Simulation summary

HSE06 hybrid DFT gives the (001) facet of Ba1 O5 Pt1 Sm2 (#127) (a half-occupied layer of O termination above BaPt, from the bulk band edges) (remark: 4f levels left out) an ionization energy of 5.4 eV.